formula & symmetry & system & functional & lowest optical phonon at the zone centre (negative if imaginary) [cm⁻¹] \\
\hline
orthorhombic CuCa2O3 & Immm & [001] axis strained by +1.5%, remaining dimensions unchanged & HSE06 & 158.2 \\